Simulation summary

Calculations on an O atom (bonded to 3 Ga; 3.07 Å from the defect) at interstitial H (charge +1; as a hydroxyl; nearest metals Ga at 2.5 Å, Ga at 2.6 Å, Ga at 2.6 Å, Ga at 3.2 Å and Ga at 3.3 Å) in Ga2O3 in the amorphous state with r²SCAN (remark: not checked against measurements; a learned potential made the glass; without the cell's charged background, about 0.2 eV higher per unit of positive charge; with the core hole its sign may differ) yield an initial-state O 1s core-level shift (CLS) from the mean O binding energy in the defect-free film of -0.06 eV and an initial-state oxygen 1s core-electron binding energy minus that of the same atom without the defect of 0.08 eV.
With r²SCAN, we obtain for an O atom (bonded to 2 In and 1 Ga; to 3 In and 1 Ga without the defect; 3.85 Å from the defect) at interstitial H (charge +1; as a hydroxyl; nearest metals In at 2.5 Å, In at 2.7 Å, In at 2.7 Å, In at 2.9 Å and In at 3.0 Å) in indium gallium oxide (amorphous, 3 In per 1 Ga) (remark: not checked against measurements; a learned potential made the glass; includes a lasting rearrangement of the glass; without the cell's charged background, about 0.2 eV higher per unit of positive charge; with the core hole its sign may differ) an initial-state O 1s core-level shift (CLS) from the mean O binding energy in the defect-free film of -0.07 eV and an initial-state oxygen 1s core-electron binding energy minus that of the same atom without the defect of -0.58 eV.
With r²SCAN, we obtain for an O atom (bonded to 2 In, 1 Ga and 1 Zn; 3.12 Å from the defect) at interstitial H (charge -1; as a hydroxyl; nearest metals Zn at 2.3 Å, In at 2.5 Å, In at 2.6 Å, In at 2.7 Å and In at 2.9 Å) in amorphous phase of InGaZnO4 (270 K/ps quench) (remark: not checked against measurements; a learned potential made the glass; metals trap two of the electrons, and in HSE06 such forms are almost never as stable as charge +1; without the cell's charged background, about 0.2 eV higher per unit of positive charge; with the core hole its sign may differ) an initial-state O 1s core-level shift (CLS) from the mean O binding energy in the defect-free film of -0.27 eV and an initial-state oxygen 1s core-electron binding energy minus that of the same atom without the defect of -0.25 eV.
Calculations on an O atom (bonded to 2 In and 1 Ga; 3.59 Å from the defect) at an O vacancy (charge 0; the missing O was bonded to 2 In and 1 Ga; nearest metals Ga at 1.5 Å, In at 1.7 Å, In at 2.7 Å, Ga at 3.1 Å and Ga at 3.2 Å) in amorphous In-Ga oxide (In:Ga = 1:1) with r²SCAN (remark: not checked against measurements; a learned potential made the glass; with the core hole its sign may differ) yield an initial-state O 1s core-level shift (CLS) from the mean O binding energy in the defect-free film of -0.04 eV and an initial-state oxygen 1s core-electron binding energy minus that of the same atom without the defect of -0.01 eV.
Calculations on an O atom (bonded to 2 In and 1 Ga; 2.79 Å from the defect) at an O vacancy holding one H (charge +1; as H on metal; the missing O was bonded to 3 In and 1 Ga; nearest metals Ga at 2.0 Å, In at 2.3 Å, In at 2.4 Å, In at 2.5 Å and In at 2.9 Å) in a-In–Ga–Zn–O with cation ratio In:Ga:Zn = 3:1:1 with r²SCAN (remark: not checked against measurements; a learned potential made the glass; without the cell's charged background, about 0.2 eV higher per unit of positive charge; with the core hole its sign may differ) yield an initial-state O 1s core-level shift (CLS) from the mean O binding energy in the defect-free film of 0.12 eV and an initial-state oxygen 1s core-electron binding energy minus that of the same atom without the defect of 0.33 eV.
With r²SCAN, we obtain for an O atom (bonded to 4 In; 3.17 Å from the defect) at an O vacancy (charge +2; the missing O was bonded to 3 In and 1 Ga; nearest metals In at 2.1 Å, Ga at 2.1 Å, In at 2.4 Å, In at 2.7 Å and Ga at 3.1 Å) in amorphous In-Ga oxide (In:Ga = 2:1) (remark: not checked against measurements; a learned potential made the glass; without the cell's charged background, about 0.2 eV higher per unit of positive charge; with the core hole its sign may differ) an initial-state O 1s core-level shift (CLS) from the mean O binding energy in the defect-free film of 0.41 eV and an initial-state oxygen 1s core-electron binding energy minus that of the same atom without the defect of 0.28 eV.
With r²SCAN, we obtain for an O atom (bonded to 2 Ga and 1 Zn; 2.57 Å from the defect) at an O vacancy holding one H (charge +1; as H on metal; the missing O was bonded to 3 Ga; nearest metals Ga at 1.7 Å, Ga at 1.9 Å, Ga at 2.0 Å, Zn at 3.5 Å and Zn at 3.5 Å) in amorphous In-Ga-Zn oxide (In:Ga:Zn = 1:3:2) (remark: not checked against measurements; a learned potential made the glass; without the cell's charged background, about 0.2 eV higher per unit of positive charge; with the core hole its sign may differ) an initial-state O 1s core-level shift (CLS) from the mean O binding energy in the defect-free film of 0.22 eV and an initial-state oxygen 1s core-electron binding energy minus that of the same atom without the defect of 0.02 eV.
Calculations on an O atom (bonded to 2 In, 1 Ga and 1 Zn; 3.67 Å from the defect) at interstitial H (charge +1; as a hydroxyl; nearest metals Ga at 2.5 Å, In at 2.7 Å, Ga at 2.8 Å, Zn at 2.8 Å and In at 2.9 Å) in a-In–Ga–Zn–O with cation ratio In:Ga:Zn = 2:2:1 with r²SCAN (remark: not checked against measurements; a learned potential made the glass; without the cell's charged background, about 0.2 eV higher per unit of positive charge; with the core hole its sign may differ) yield an initial-state O 1s core-level shift (CLS) from the mean O binding energy in the defect-free film of 0.28 eV and an initial-state oxygen 1s core-electron binding energy minus that of the same atom without the defect of 0.22 eV.
With r²SCAN, we obtain for an O atom (bonded to 1 In, 2 Ga and 1 Zn; 3.68 Å from the defect) at an O vacancy holding one H (charge +1; as H on metal; the missing O was bonded to 2 In and 1 Zn; nearest metals In at 1.9 Å, Zn at 2.3 Å, In at 2.6 Å, Ga at 2.9 Å and Ga at 3.3 Å) in a-In–Ga–Zn–O with cation ratio In:Ga:Zn = 3:2:1 (remark: not checked against measurements; a learned potential made the glass; includes a lasting rearrangement of the glass; without the cell's charged background, about 0.2 eV higher per unit of positive charge; with the core hole its sign may differ) an initial-state O 1s core-level shift (CLS) from the mean O binding energy in the defect-free film of 0.93 eV and an initial-state oxygen 1s core-electron binding energy minus that of the same atom without the defect of 0.40 eV.
With r²SCAN, we obtain for an O atom (bonded to 1 Ga and 2 Zn; 3.24 Å from the defect) at an O vacancy holding one H (charge +1; as H on metal; the missing O was bonded to 1 In, 1 Ga and 1 Zn; nearest metals Ga at 1.8 Å, In at 2.3 Å, Zn at 2.6 Å, Ga at 3.3 Å and Zn at 3.5 Å) in a-In–Ga–Zn–O with cation ratio In:Ga:Zn = 2:1:1 (remark: not checked against measurements; a learned potential made the glass; without the cell's charged background, about 0.2 eV higher per unit of positive charge; with the core hole its sign may differ) an initial-state O 1s core-level shift (CLS) from the mean O binding energy in the defect-free film of -0.11 eV and an initial-state oxygen 1s core-electron binding energy minus that of the same atom without the defect of 0.22 eV.
With r²SCAN, we obtain for an O atom (bonded to 3 In and 1 Zn; 3.38 Å from the defect) at an O vacancy (charge +2; the missing O was bonded to 1 In, 1 Ga and 1 Zn; nearest metals Zn at 2.4 Å, Ga at 2.7 Å, In at 2.8 Å, Zn at 3.2 Å and Zn at 3.3 Å) in a-In–Ga–Zn–O with cation ratio In:Ga:Zn = 5:1:6 (remark: not checked against measurements; a learned potential made the glass; without the cell's charged background, about 0.2 eV higher per unit of positive charge; with the core hole its sign may differ) an initial-state O 1s core-level shift (CLS) from the mean O binding energy in the defect-free film of -0.19 eV and an initial-state oxygen 1s core-electron binding energy minus that of the same atom without the defect of -0.27 eV.
Calculations on an O atom (bonded to 1 In and 3 Zn; 3.64 Å from the defect) at interstitial H (charge -1; as a hydroxyl; nearest metals Zn at 2.3 Å, Zn at 2.4 Å, Zn at 2.5 Å, In at 2.8 Å and Zn at 3.0 Å) in indium zinc oxide (amorphous, 1 In per 2 Zn) with r²SCAN (remark: not checked against measurements; a learned potential made the glass; metals trap two of the electrons, and in HSE06 such forms are almost never as stable as charge +1; without the cell's charged background, about 0.2 eV higher per unit of positive charge; with the core hole its sign may differ) yield an initial-state O 1s core-level shift (CLS) from the mean O binding energy in the defect-free film of 0.12 eV and an initial-state oxygen 1s core-electron binding energy minus that of the same atom without the defect of -0.15 eV.
Calculations on an O atom (bonded to 1 In and 2 Zn; 3.23 Å from the defect) at an O vacancy (charge +2; the missing O was bonded to 2 In and 1 Zn; nearest metals In at 1.9 Å, Zn at 2.0 Å, In at 2.2 Å, In at 3.0 Å and In at 3.2 Å) in indium zinc oxide (amorphous, 5 In per 1 Zn) with r²SCAN (remark: not checked against measurements; a learned potential made the glass; the structure isn't a minimum in HSE06; without the cell's charged background, about 0.2 eV higher per unit of positive charge; with the core hole its sign may differ) yield an initial-state O 1s core-level shift (CLS) from the mean O binding energy in the defect-free film of -0.44 eV and an initial-state oxygen 1s core-electron binding energy minus that of the same atom without the defect of 0.10 eV.
With r²SCAN, we obtain for an O atom (bonded to 4 Zn; 3.59 Å from the defect) at an O vacancy (charge 0; the missing O was bonded to 4 Zn; nearest metals Zn at 1.7 Å, Zn at 1.9 Å, Zn at 1.9 Å, Zn at 3.0 Å and In at 3.4 Å) in a-In–Ga–Zn–O with cation ratio In:Ga:Zn = 1:1:4 (remark: not checked against measurements; a learned potential made the glass; with the core hole its sign may differ) an initial-state O 1s core-level shift (CLS) from the mean O binding energy in the defect-free film of -0.24 eV and an initial-state oxygen 1s core-electron binding energy minus that of the same atom without the defect of -0.19 eV.
Calculations on an O atom (bonded to 3 In and 1 Zn; 2.99 Å from the defect) at an O vacancy holding one H (charge -1; as H on metal; the missing O was bonded to 2 In, 1 Ga and 1 Zn; nearest metals Ga at 1.9 Å, Zn at 1.9 Å, In at 2.1 Å, In at 2.3 Å and In at 3.7 Å) in amorphous In-Ga-Zn oxide (In:Ga:Zn = 3:1:2) with r²SCAN (remark: not checked against measurements; a learned potential made the glass; metals trap two of the electrons, and in HSE06 such forms are almost never as stable as charge +1; without the cell's charged background, about 0.2 eV higher per unit of positive charge; with the core hole its sign may differ) yield an initial-state O 1s core-level shift (CLS) from the mean O binding energy in the defect-free film of 0.10 eV and an initial-state oxygen 1s core-electron binding energy minus that of the same atom without the defect of 0.04 eV.
Calculations on an O atom (bonded to 3 In and 1 Ga; 3.75 Å from the defect) at interstitial H (charge +1; as a hydroxyl; nearest metals In at 2.6 Å, In at 2.6 Å, In at 3.0 Å, In at 3.1 Å and In at 3.2 Å) in a-In–Ga–Zn–O with cation ratio In:Ga:Zn = 10:1:1 with r²SCAN (remark: not checked against measurements; a learned potential made the glass; includes a lasting rearrangement of the glass; without the cell's charged background, about 0.2 eV higher per unit of positive charge; with the core hole its sign may differ) yield an initial-state O 1s core-level shift (CLS) from the mean O binding energy in the defect-free film of 0.18 eV and an initial-state oxygen 1s core-electron binding energy minus that of the same atom without the defect of 0.29 eV.
With r²SCAN, we obtain for an O atom (bonded to 2 In and 2 Zn; 3.13 Å from the defect) at an O vacancy holding one H (charge -1; as H on metal; the missing O was bonded to 3 In and 1 Zn; nearest metals Zn at 1.9 Å, In at 2.2 Å, In at 2.6 Å, In at 3.1 Å and Zn at 3.7 Å) in a-In–Ga–Zn–O with cation ratio In:Ga:Zn = 1:1:2 (remark: not checked against measurements; a learned potential made the glass; metals trap two of the electrons, and in HSE06 such forms are almost never as stable as charge +1; includes a lasting rearrangement of the glass; without the cell's charged background, about 0.2 eV higher per unit of positive charge; with the core hole its sign may differ) an initial-state O 1s core-level shift (CLS) from the mean O binding energy in the defect-free film of -0.06 eV and an initial-state oxygen 1s core-electron binding energy minus that of the same atom without the defect of -0.03 eV.
Calculations on an O atom (bonded to 3 In; 2.91 Å from the defect) at interstitial H (charge +1; as a hydroxyl; nearest metals In at 2.5 Å, In at 2.5 Å, In at 2.7 Å, In at 2.8 Å and In at 2.9 Å) in In2O3 in the amorphous state with r²SCAN (remark: not checked against measurements; a learned potential made the glass; without the cell's charged background, about 0.2 eV higher per unit of positive charge; with the core hole its sign may differ) yield an initial-state O 1s core-level shift (CLS) from the mean O binding energy in the defect-free film of -0.30 eV and an initial-state oxygen 1s core-electron binding energy minus that of the same atom without the defect of 0.07 eV.
With r²SCAN, we obtain for an O atom (bonded to 1 In and 3 Zn; 2.05 Å from the defect) at interstitial H (charge +1; as a hydroxyl; nearest metals Zn at 2.4 Å, Zn at 2.5 Å, In at 2.6 Å, In at 2.7 Å and In at 2.9 Å) in indium zinc oxide (amorphous, 2 In per 1 Zn) (remark: not checked against measurements; a learned potential made the glass; without the cell's charged background, about 0.2 eV higher per unit of positive charge; with the core hole its sign may differ) an initial-state O 1s core-level shift (CLS) from the mean O binding energy in the defect-free film of 0.18 eV and an initial-state oxygen 1s core-electron binding energy minus that of the same atom without the defect of 0.15 eV.
Calculations on an O atom (bonded to 4 Zn; 3.34 Å from the defect) at an O vacancy (charge 0; the missing O was bonded to 4 Zn; nearest metals Zn at 1.5 Å, Zn at 1.9 Å, Zn at 2.2 Å, Zn at 2.3 Å and Zn at 3.3 Å) in indium zinc oxide (amorphous, 1 In per 3 Zn) with r²SCAN (remark: not checked against measurements; a learned potential made the glass; includes a lasting rearrangement of the glass; with the core hole its sign may differ) yield an initial-state O 1s core-level shift (CLS) from the mean O binding energy in the defect-free film of 0.13 eV and an initial-state oxygen 1s core-electron binding energy minus that of the same atom without the defect of 0.24 eV.
Calculations on an O atom (bonded to 3 In; to 3 In and 1 Zn without the defect; 2.67 Å from the defect) at an O vacancy holding one H (charge -1; as H on metal; the missing O was bonded to 1 In, 1 Ga and 2 Zn; nearest metals Ga at 1.7 Å, Zn at 2.1 Å, In at 2.5 Å, Zn at 2.9 Å and Zn at 3.5 Å) in a-In–Ga–Zn–O with cation ratio In:Ga:Zn = 4:2:3 with r²SCAN (remark: not checked against measurements; a learned potential made the glass; it may ionize in a larger cell; metals trap two of the electrons, and in HSE06 such forms are almost never as stable as charge +1; without the cell's charged background, about 0.2 eV higher per unit of positive charge; with the core hole its sign may differ) yield an initial-state O 1s core-level shift (CLS) from the mean O binding energy in the defect-free film of -0.12 eV and an initial-state oxygen 1s core-electron binding energy minus that of the same atom without the defect of -0.15 eV.
With r²SCAN, we obtain for an O atom (neighbours Ga at 1.89 Å (which has 5 O), Ga at 1.89 Å (4 O), Ga at 2.00 Å (4 O); 3.71 Å from the defect) at an O vacancy holding two H (charge 0; as two H on metals; the missing O was bonded to 2 Ga and 1 Zn; nearest metals Ga at 1.8 Å, Zn at 1.9 Å, Ga at 2.2 Å, Zn at 3.2 Å and Ga at 3.2 Å) in gallium zinc oxide (amorphous, 1 Ga per 1 Zn) (remark: not checked against measurements; a learned potential made the glass; with the core hole its sign may differ) an initial-state O 1s core-level shift (CLS) from the mean O binding energy in the defect-free film of 0.17 eV and an initial-state oxygen 1s core-electron binding energy minus that of the same atom without the defect of 0.92 eV.
Calculations on an O atom (bonded to 4 Zn; 2.87 Å from the defect) at an O vacancy (charge 0; the missing O was bonded to 4 Zn; nearest metals Zn at 1.6 Å, Zn at 1.7 Å, Zn at 1.8 Å, Zn at 1.9 Å and Zn at 2.7 Å) in amorphous In-Ga-Zn oxide (In:Ga:Zn = 1:3:6) with r²SCAN (remark: not checked against measurements; a learned potential made the glass; with the core hole its sign may differ) yield an initial-state O 1s core-level shift (CLS) from the mean O binding energy in the defect-free film of -0.14 eV and an initial-state oxygen 1s core-electron binding energy minus that of the same atom without the defect of 0.04 eV.
With r²SCAN, we obtain for an O atom (bonded to 1 Ga and 3 Zn; to 1 Ga and 2 Zn without the defect; 3.36 Å from the defect) at interstitial H (charge -1; as a hydroxyl; nearest metals Ga at 2.3 Å, Zn at 2.3 Å, Zn at 2.4 Å, Zn at 2.6 Å and Zn at 2.7 Å) in amorphous Ga-Zn oxide (Ga:Zn = 1:2) (remark: not checked against measurements; a learned potential made the glass; metals trap two of the electrons, and in HSE06 such forms are almost never as stable as charge +1; includes a lasting rearrangement of the glass; without the cell's charged background, about 0.2 eV higher per unit of positive charge; with the core hole its sign may differ) an initial-state O 1s core-level shift (CLS) from the mean O binding energy in the defect-free film of -0.45 eV and an initial-state oxygen 1s core-electron binding energy minus that of the same atom without the defect of -0.27 eV.